crystal	space group	case	method	result
HfNiGe	F-43m	+2% biaxial strain in the (001) plane, other dimensions held	DFT (PBEsol)	energy relative to the unstrained cell 14.04 meV/atom; mean in-plane stress, positive in tension 6.757 GPa
CdMnO₆Ti₂	#146	-	SevenNet-0 (machine-learned potential)	bulk modulus 148 GPa